DFT results

When gas-phase abstraction from ZrF₄ by SiH₃ to form ZrF₃ and SiH₃F is calculated with transition-state theory with Eckart tunneling on ωB97M-V//ωB97X-D3(BJ) (remark: not checked against measurements), the log10 of the reaction probability per collision (100 °C, high-pressure limit) is -8.6, the log10 of the reaction probability per collision (200 °C, high-pressure limit) is -7.5, the log10 of the reaction probability per collision (300 °C, high-pressure limit) is -6.8 and the log10 of the reaction probability per collision (400 °C, high-pressure limit) is -6.3.